Q: What does rev-vdW-DF2 give for an adlayer of CH on Si-terminated NbSi2(10-12) (1.53 nm² cell) (remark: not checked against measurements; the surface itself rearranges)?
A: The integral formation energy per adsorbate at 7.8 nm⁻², CH4(g)/H2(g) references is 1.21 eV, the integral formation energy per adsorbate at 9.8 nm⁻², CH4(g)/H2(g) references is 1.30 eV and the integral formation energy per adsorbate at 10.4 nm⁻², CH4(g)/H2(g) references is 1.33 eV.

Q: What does PBEsol give for the band of the rock of CH3 bonded to C (mixed with the wag of CH2 bonded to C and Si; C-C stretch of CH2 bonded to C and Si; the higher in wavenumber of 2 such; one mode per cell) at the reacting site after the step O-H* + Si(nPr)Cl3 → O-Si(nPr)Cl2* + HCl on (101)-oriented alpha-cristobalite SiO2 with 4.9 Q3 Si-OH surface sites per nm² (1.6 nm² cell) (remark: not checked against measurements; the product may have lower forms)?
A: The out-of-plane IR intensity per cell is 0.0 km/mol.

Q: What does r2SCAN+rVV10 give for layered hexagonal (held flat) Al0.67Sc0.33N with Mg on 12.5% of the cation sites and compensating vacancies on 4.17% of the N sites (stress-free, one quasi-random Al26Sc16Mg6N46 cell)?
A: The average Bader charge per Al atom is 2.50 e, the average Bader charge per Sc atom is 1.87 e, the average Bader charge per Mg atom is 1.68 e and the average Bader charge per N atom is -2.28 e.

Task: estimate the optB88-vdW//r2SCAN+rVV10 result for the reaction Ru(dmbd)(CO)3 → Ru(dmbd)(CO)2* + CO* (Ru(dmbd)(CO)3 = tricarbonyl(2,3-dimethylbutadiene)ruthenium) on clean (111) surface of platinum (1.07 nm² cell) (remark: r2SCAN+rVV10 missed its lab check on barriers; its electronic state is in doubt).
Answer: TS energy relative to separated reactants -2.27 eV

Q: What does HSE06 give for S adatom defect on a suspended 1T-HfS2 monolayer (remark: one charge is never the lowest in HSE06 (negative U); such values missed their lab check)?
A: The trap level E_t − E_v (+/2+) is 0.31 eV, the trap depth E_c − E_t (+/2+) is 1.88 eV, the charge-state transition energy E(+2/+1) on the absolute vacuum scale is -6.75 eV, the trap level E_t − E_v (0/+) is 0.09 eV, the trap depth E_c − E_t (0/+) is 2.09 eV and the charge-state transition energy E(+1/0) on the absolute vacuum scale is -6.96 eV.

Q: What does LAK give for Au4Al in P2_13 (r2SCAN structure)?
A: The ρ₀λ product (constant mean free path approximation) is 22.5 ×10⁻¹⁶ Ω m².

Task: estimate the rev-vdW-DF2 result for P_Cu in Cu(100) (site depth 3.6 Å).
Answer: P height above the topmost atoms of the clean surface -3.57 angstrom, off-center displacement of P 0.01 angstrom, nearest-neighbor P–Cu distance 2.54 angstrom, AIM atomic charge q_P -0.43 e and largest host-lattice atomic displacement u_max 0.05 angstrom

Task: estimate the HSE06 ΔSCF on r2SCAN geometries result for an O atom (neighbours Zn at 1.88 Å (which has 4 O), Zn at 1.97 Å (5 O), Zn at 2.01 Å (4 O), Ga at 2.15 Å (5 O); 3.74 Å from the defect) at interstitial H (charge -1; as H on metal; nearest metals Zn at 1.6 Å, Zn at 1.7 Å, Zn at 2.7 Å, Zn at 3.0 Å and Zn at 3.0 Å) in non-crystalline In–Ga–Zn oxide with [In]:[Ga]:[Zn] = 1:3:6 (remark: not checked against measurements; a learned potential made the glass; usually not the lowest form at this charge; without the cell's charged background, about 0.2 eV higher per unit of positive charge).
Answer: XPS chemical shift ΔE_b of the O 1s level relative to its mean in the defect-free film -0.57 eV